Calculated properties

Q: What does r²SCAN+rVV10 shifted to the HSE06 gap give for Ca2AcPaSb4 (P2/m)?
A: The n(589 nm) nearly ⊥ ab is 3.12, the RI at 589 nm (along b) is 3.31 and the real part of the refractive index at 589 nm with the electric field 3° off the a axis is 3.23.

Task: estimate the r²SCAN result for TaSr2Na3S6 (C2/m, #12).
Answer: avg. Bader charge (Na) 0.87 e, avg. Bader charge (Sr) 1.51 e, avg. Bader charge (Ta) 2.31 e and avg. Bader charge (S) -1.32 e

Q: What does r²SCAN+rVV10 give for ScPdRbCl6 (P312, #149)?
A: The site-projected magnetic moment of Pd is 1.25 μB and the site-projected magnetic moment of Cl is 0.10 μB.

Q: What does r²SCAN+rVV10 shifted to the HSE06 gap give for NpBa2Rb3S6 (C2/m, #12)?
A: The long-wavelength refractive index is 2.11, the electronic dielectric constant is 4.47, the n at 589 nm is 2.29, the birefringence in the long-wavelength limit is 0.094, the birefringence (λ = 589 nm) is 0.116 and the optical absorption edge at 1 μm⁻¹ (direct transitions only) is 2.33 eV.

Q: What does r²SCAN give for Rh4ZnIn3 (P4/mmm)?
A: The ħω_p (intraband, unscreened) is 4.49 eV, the lowest principal unscreened plasma frequency is 4.18 eV, the energy of the lowest plasmon mode is 12.96 eV, the solar-weighted absorptance of an optically thick sample is 45 %, the luminous transmittance T_lum for a 10 nm thin film is 26 % and the spectral width of the indefinite-permittivity range is 0.00 eV.

Task: estimate the r²SCAN result for Au6AgMg5 (Immm, #71).
Answer: avg. Bader charge (Mg) 1.62 e, avg. Bader charge (Ag) 0.04 e and avg. Bader charge (Au) -1.36 e

Task: estimate the r²SCAN+rVV10 result for TbTlTe2 (R-3m, #166).
Answer: mean atoms-in-molecules (AIM) basin volume for Tl 31.8 Å3, mean atoms-in-molecules (AIM) basin volume for Tb 18.5 Å3 and mean atoms-in-molecules (AIM) basin volume for Te 43.2 Å3

Q: What does r²SCAN+rVV10 shifted to the HSE06 gap give for Ba3GeSe4 (Pmn21, #31)?
A: The long-wavelength refractive index is 2.39, the electronic dielectric constant is 5.70, the n at 589 nm is 2.59, the birefringence in the long-wavelength limit is 0.105, the birefringence (λ = 589 nm) is 0.158 and the optical absorption edge at 1 μm⁻¹ (direct transitions only) is 2.71 eV.